{"formula": "amorphous InGaZnO4 quenched at 270 K/ps", "case": "Ga atom (bonded to 4 O; 3.91 Å from the defect) at an O vacancy holding one H (charge -1; as H on metal; the missing O was bonded to 2 In and 2 Zn; nearest metals Zn at 1.8 Å, In at 2.1 Å, Zn at 2.1 Å, In at 2.4 Å and Ga at 3.3 Å)", "xc": "HSE06 on r2SCAN geometries", "remark": "such values missed their lab check; a learned potential made the glass; it may ionize in a larger cell; metals trap two of the electrons, and in HSE06 such forms are almost never as stable as charge +1", "quadrupole interaction constant C_Q of the ⁷¹Ga nucleus [MHz]": 14.4}
{"formula": "Ca-doped wurtzite Zn0.67Mg0.33O with Ca on 8.33% of cation sites", "case": "stress-free, one quasi-random Zn28Mg16Ca4O48 cell", "xc": "HSE", "remark": "not checked against measurements", "longitudinal acoustic velocity along c (open circuit) [km/s]": 6.66}
{"formula": "gaseous CH2CCCCH2", "xc": "PBE0-D3(BJ)", "distance between bonded C and H atoms [angstrom]": 1.08, "d_min(C-C) [angstrom]": 1.270, "maximum C-C bond length [angstrom]": 1.31}
{"formula": "gas-phase dissociative electron attachment e⁻ + EtOH → CH2OH + CH3⁻", "case": "parent molecule: ethanol", "xc": "PBE0-D3(BJ)//ωB97X-D3(BJ)", "remark": "not checked against measurements", "thermodynamic energy threshold E_thr at 0 K [eV]": 3.64}
{"formula": "In-Ga-O in the amorphous phase (In:Ga at. ratio 2:1)", "case": "O atom (bonded to 2 In and 1 Ga at 1.85 to 2.25 Å), defect-free, quenched sample 1", "xc": "r2SCAN with semicore states", "remark": "such values missed their lab check; a learned potential made the glass", "nuclear quadrupole coupling constant C_Q of ¹⁷O [MHz]": -2.46}
{"formula": "silanol-terminated SiO2 (α-cristobalite, (101) face) with 4.9 single ≡Si–OH sites per nm²", "case": "surface O atom (bonded to Si, and to Al of the adsorbate; 0.4 Å below the adsorbate-free surface's top heavy atom) beside the adsorbed product of the step Al-O-H* + Hf(NMe2)4 → Al-O-Hf(NMe2)3* + HNMe2 (earlier: AlMe3 monomer binds at O-H and loses Me as CH4, then H2O replaces the grafted group's Me with OH, releasing CH4 (twice)), coverage 0.61 per nm²", "xc": "r2SCAN ΔSCF on r2SCAN+rVV10 geometries", "remark": "its lab check passed, but had no case like this; the product may have lower forms", "O 1s BE (vs. E_vac of the adsorbate-free surface, one-point calibration to experiment) [eV]": 536.90, "O 1s chemical shift referenced to the substrate's own O 1s line [eV]": -1.07, "initial-state component of the O 1s binding energy shift with respect to the substrate line [eV]": -0.91, "final-state component of the O 1s CLS (referenced to the substrate line) [eV]": -0.16}
{"formula": "tetragonal P2 Rh3", "sg": "P-4m2, #115", "case": "r2SCAN structure", "xc": "r2SCAN + SOC", "remark": "the lattice has imaginary phonons at 295 K in one or more functionals", "ballistic conductance per unit area across the (001) plane [×10¹⁵ S/m²]": 0.531, "ballistic conductance per unit area across the (100) plane [×10¹⁵ S/m²]": 0.481, "ballistic conductance per unit area across the (110) plane [×10¹⁵ S/m²]": 0.460, "ballistic conductance per unit area across the (101) plane [×10¹⁵ S/m²]": 0.475, "ballistic conductance per unit area across the (111) plane [×10¹⁵ S/m²]": 0.462}
{"formula": "clean Ru(0001)", "case": "reaction [C5H14NSi]* + AlCl3 → Cl* + [C5H14NSi]AlCl2* at a full inhibitor layer of (dimethylamino)trimethylsilane (bound by SiMe3(NMe2) → SiC5H14N* + ½ H2; 1.9 per nm²), 1.57 nm² cell", "xc": "rev-vdW-DF2//r2SCAN+rVV10", "remark": "not checked against measurements; from a constrained structure, not a true saddle", "transition-state energy referenced to the reactants at infinite separation [eV]": 0.56, "reaction barrier from the adsorbed state [eV]": 1.85}
{"formula": "Si0.5Ge0.5(100)-(2×1), with one Cl on each dimer atom", "case": "etch step (*Ge)2GeCl2 + H(g) → (*Ge)GeHCl2 + *Ge• (H• breaking the Ge-Ge back bond; once the site has reacted with 1 Cl2), at a site where one Ge atom starts bonded to Cl at 2.14, Cl at 2.25, Ge at 2.43, Ge at 2.53 Å, 1.22 nm² cell", "xc": "r2SCAN+rVV10", "remark": "this method missed its lab check on barriers; includes the strain of a crowded layer; no saddle was found; one random arrangement of the alloy; semilocal DFT tends to lower or remove radicals' barriers", "activation barrier from the start of the path [eV]": 0.00}
{"formula": "electron-impact fragmentation of SiOF(OH) gas into the cation SiF(OH)⁺ and the atomic anion O⁻", "xc": "r2SCAN-D4//ωB97X-D3(BJ)", "remark": "not checked against measurements", "thermodynamic energy threshold E_thr at 0 K [eV]": 13.73}
{"formula": "amorphous Ta2O5 between TiN(001) electrodes", "case": "mean line of the regular Ti atoms inside the electrode in a stack", "xc": "PBEsol on r2SCAN geometries", "remark": "one small model of the interface", "RMS deviation of per-atom initial-state Ti 2p shifts from their mean [eV]": 0.04}
{"formula": "Si(100)-(2×1), with one Cl on each dimer atom", "case": "reaction SiHCl3 → SiHCl2* + Cl* (opening one of the surface's Si-Si bonds), 1.18 nm² cell, gas at 10 Pa", "xc": "transition-state theory on HSE06-D3(BJ)//r2SCAN+rVV10", "remark": "r2SCAN+rVV10 missed its lab check on sticking probabilities; a higher saddle may lie on the way; an unconfirmed saddle; with estimated vibrations", "log10 of the forward rate constant from the adsorbed state (s⁻¹) at 250 °C": -20.2}
{"formula": "a-In–Ga–Zn–O with cation ratio In:Ga:Zn = 1:3:2", "case": "In atom (bonded to 5 O; 3.30 Å from the defect) at interstitial H (charge -1; as a hydroxyl; nearest metals Zn at 2.6 Å, Ga at 2.6 Å, Ga at 2.7 Å, In at 3.3 Å and In at 3.3 Å)", "xc": "HSE06 on r2SCAN geometries", "remark": "such values missed their lab check, which had only other elements; a learned potential made the glass; metals trap two of the electrons, and in HSE06 such forms are almost never as stable as charge +1", "indium-115 quadrupolar coupling C_Q [MHz]": -214}
{"formula": "the reaction Mo(C2H4)Br3* → MoBr3* + C2H4* on Mo(110)", "xc": "RPBE//rev-vdW-DF2", "remark": "a lower path, on which other bonds change too, may exist; a reactant or product has no intact minimum; further bonds break past the saddle", "energy barrier for the surface reaction from the adsorbed initial state [eV]": 0.88}
{"formula": "the reaction CH3OH* → CH3* + OH* on Rh(111)", "xc": "harmonic transition-state theory on r2SCAN+rVV10//rev-vdW-DF2", "remark": "the same calculation in rev-vdW-DF2 missed its lab check on barriers; the slab's lower magnetic state isn't used", "log10(k_1/s⁻¹), forward step, T = 200 °C": -6.7, "log10(k_1/s⁻¹), forward step, T = 300 °C": -3.3, "log10(k_1/s⁻¹), forward step, T = 400 °C": -0.9, "log10 of the reverse rate constant in s⁻¹ at 300 °C, per site at unit coverages": -7.6, "log10 of the reactive sticking probability at 300 °C": -12.5}
{"formula": "wurtzite GaN", "sg": "P63mc", "case": "Mn on Ga's site next to a vacancy of Ga, net spin 1 μB at charge +2 and 2 μB at charge +1", "xc": "HSE06 + one-dimensional multiphonon theory", "remark": "the spin is unsure; may be a broken-symmetry spin state; the carrier changes its orbital on the way; such values missed their lab check badly, and real capture can be far faster", "σ_p(T = 300 K) for direct multiphonon capture of a hole at a defect of charge +1 [cm²]": 2e-17, "σ_p(T = 150 K) for direct multiphonon capture of a hole at a defect of charge +1 [cm²]": 5.1e-18, "σ_p(T = 450 K) for direct multiphonon capture of a hole at a defect of charge +1 [cm²]": 3.4e-17, "direct multiphonon rate coefficient for hole capture at T = 300 K into the defect with initial charge q = +1 [cm³/s]": 2e-10, "E_a(σ_p) near 300 K, q = +1 before capture [eV]": 0.04}
{"formula": "monoclinic hafnia", "case": "B_Hf defect, charge 0, spin 1/2, about C1 symmetry, nucleus: Hf with 7 O at 2.02 to 2.35 Å, 2.11 Å from the atom with the most spin", "xc": "DD-PBE0 on HSE06 geometries", "atomic spin population (Voronoi partitioning) [electrons]": -0.014}
{"formula": "4H-SiC", "sg": "P63mc", "case": "In on C's site, 4H polytype, hexagonal (h) C site, charge +2, 3 unpaired electrons, no free-carrier scattering, 1e20 defects/cm³, averaged over directions", "xc": "PBEsol (partly with r2SCAN force constants) + T-matrix and Boltzmann transport", "remark": "the same calculation in r2SCAN missed its lab check on dopants that give free carriers; the defect's scattering is probably a little low; leaves out scattering by the defect's spin or reorientation; from a small supercell, whose images affect the defect strongly", "reduction in lattice thermal conductivity at 300 K [%]": 68, "increase in inverse thermal conductivity at 300 K [m K/kW]": 5.0}
{"formula": "TiN(001)/amorphous HfO2/TiN(001) with an excess of 5.2 O atoms nm⁻²", "case": "Ti atom (bonded to 5 O at 1.87 to 2.16 Å and 1 N at 2.04 Å; 3.2 Å from the defect's centre; 2.0 Å into the amorphous HfO2 from the electrode's outer plane) at Al on N's site (0.7 Å outside the electrode's outer plane) in a stack", "xc": "PBEsol ΔSCF on r2SCAN geometries", "remark": "atoms' shifts narrowly missed their lab check; one small model of the interface; the stack has a lower, rebuilt form; includes a wider rearrangement of the stack; atoms move off their sites; a final state screened by an electron from the metal, up to 1 eV under the poorly screened one", "XPS binding energy of Ti 2p3/2 with respect to the Fermi level, calibrated to a single experimental line [eV]": 456.50, "ΔBE of Ti 2p (reference: mean line inside the electrode, defect absent) [eV]": 0.99, "initial-state Ti 2p CLS vs. the mean electrode-interior line without the defect [eV]": 0.88, "Ti 2p final-state shift vs. the mean peak position in the electrode interior in the absence of the defect [eV]": 0.11}
{"formula": "cyclo[CH(SiH3)CHCHCHCH](ads) → cyclo[CH(SiH2)CHCHCHCH](ads) + H(ads) over Si-terminated Mo3Si (110)", "xc": "harmonic transition-state theory on rev-vdW-DF2", "remark": "this method missed its lab check on barriers", "log10(k_1/s⁻¹), forward step, T = 200 °C": 11.6, "log10(k_1/s⁻¹), forward step, T = 300 °C": 11.9, "log10(k_1/s⁻¹), forward step, T = 400 °C": 12.2, "log10 of the reactive sticking probability at 300 °C": 0.0}
{"formula": "Zr-for-Al substitution at the Σ5 (210)[001] symmetric tilt grain boundary in NiAl of CsCl type", "case": "one solute atom per 0.73 nm²", "xc": "RPBE", "remark": "not checked against measurements", "Rice-Wang change in work of separation per solute atom, solute at its most stable site on either fracture surface (negative if embrittling) [eV]": 0.45}
{"formula": "the aqueous equilibrium H4P2O7 ⇌ H3P2O7⁻ + H⁺", "case": "ligand, in any protonation state: pyrophosphate", "xc": "PBE0-D3(BJ)/SMD//B3LYP-D4 with 12 explicit outer waters", "remark": "the method's mean absolute error on like measurements is 1.6 log units; a species often fell apart among outer waters", "−log₁₀ K_a (T = 25 °C)": -3.0}
{"formula": "cubic copper (Cu)", "sg": "Fm-3m, #225", "case": "substitutional Al-P pair (both on Cu sites), 108-site supercell, 3.65 Å apart, on lattice sites 3.57 Å apart, sharing 4 host neighbours", "xc": "r²SCAN", "shortest phosphorus-copper distance [angstrom]": 2.51, "offset Δr(P) from the lattice site [angstrom]": 0.04}
{"formula": "W(110)/w-AlN(0001)/W(110) capacitor in short circuit", "case": "8 cation planes thick, bcc W strained to fit the film, abrupt single-domain model", "xc": "LDA on r2SCAN+rVV10 geometries", "remark": "not checked against measurements", "E_z in the film (+z along the out-of-plane polarization) [MV/cm]": 4.6}
{"formula": "cubic copper(I) oxide (Cu2O)", "sg": "Pn-3m, #224", "case": "N_O–V_O center, charge -1, atom: N with 4 Cu at 1.81 Å, part of the defect", "xc": "r2SCAN ΔSCF", "remark": "such values missed their lab check", "N 1s XPS chemical shift vs. N on the O site (q = -1) [eV]": 0.10, "initial-state N 1s binding-energy shift with respect to the N_O defect with charge -1 [eV]": 0.15, "final-state component of the N 1s CLS (vs. N_O with q = -1) [eV]": -0.05}
{"formula": "cyclo[C(CCH3)CCHCHCH] adsorbed on Ni/Si-terminated NiSi(111)", "xc": "optB88-vdW//rev-vdW-DF2", "remark": "the same calculation in rev-vdW-DF2 missed its lab check", "formation energy with CH4(g) and H2(g) as reference states [eV]": 6.99}
{"formula": "SiN(C(CH3)(NCH(CH3)2))(CH(CH3)2) adsorbed on Si-terminated NiSi2(111)", "xc": "RPBE//rev-vdW-DF2", "remark": "the same calculation in rev-vdW-DF2 missed its lab check", "formation energy referenced to gas-phase CH4, NH3, SiH4 and H2 [eV]": 8.76}
{"formula": "non-crystalline Si3N4 with 4.3 surface NH2 and 4.3 surface NH per square nanometer", "case": "reaction [C2H3O2]* + Ru(EtCp)(dmpd) → dmpd* + [C2H3O2]Ru(EtCp) (Ru(EtCp)(dmpd) = (2,4-dimethylpentadienyl)(ethylcyclopentadienyl)ruthenium) at a full inhibitor layer of acetic acid (bound by AcOH + NH2* → C2H3O2* + NH3; 4.3 per nm²), 1.16 nm² cell, gas at 10 Pa", "xc": "transition-state theory on HSE06-D3(BJ)//r2SCAN+rVV10", "remark": "not checked against measurements; from a constrained structure, not a true saddle; its edge-sharing tetrahedra may be unusually reactive; one patch of a glass that a learned potential made; the slab has a lower form; with estimated vibrations", "log10 of the forward rate constant from the adsorbed state (s⁻¹) at 250 °C": -41.9}
{"formula": "CH3C(C)NCCHN* dissociation into CH3C(C)NC* and HCN* on the Al/Co-terminated CoAl(110) surface", "xc": "r2SCAN+rVV10//rev-vdW-DF2", "remark": "the same calculation in rev-vdW-DF2 missed its lab check; the energy of spin polarization is rev-vdW-DF2's; the slab's lower magnetic state isn't used", "energy barrier for the surface reaction from the adsorbed initial state [eV]": 1.28}
{"formula": "incorporated water (one molecule, as H2O or two hydroxyls) in amorphous In-Ga-Zn-O with [In]:[Ga]:[Zn] = 2:3:1", "case": "at a site beside a void where it rests at charge 0 as two hydroxyls, with O bonded to Ga at 1.93 Å, In at 2.21 Å, and O bonded to Zn at 2.04 Å, In at 2.19 Å, Fermi level at the conduction band minimum, against water vapour", "xc": "DD-PBE0", "remark": "a learned potential made the glass; not checked against measurements, and a related check on crystals missed; without dispersion; one site in one model", "charged-state formation energy (q = 0) [eV]": -1.61}
{"formula": "bare Co(0001)", "case": "reaction Hf(NMe2)4 → C8H23HfN4* + H* (by C-H scission; Hf(NMe2)4 = tetrakis(dimethylamido)hafnium) at a full inhibitor layer of 3-hexyne (bound by hexyne → C6H9* + ½ H2; 3.4 per nm²), 1.47 nm² cell", "xc": "rev-vdW-DF2//r2SCAN+rVV10", "remark": "not checked against measurements; a product has no bond to the surface, and might desorb", "reaction energy to the adsorbed products, relative to the separated reactants [eV]": 0.53}
{"formula": "cubic ruthenium aluminide (RuAl)", "sg": "Pm-3m, #221", "case": "self-supporting film (orientation (110), thickness 1.9 nm), 9 atomic layers, with 7.9 H atoms/nm² adsorbed in an ordered layer on the top face", "xc": "PBEsol on rescaled r2SCAN geometries", "remark": "a slightly lower magnetic state may exist", "DOS at E_F per conductor atom [states/(eV atom)]": 0.872}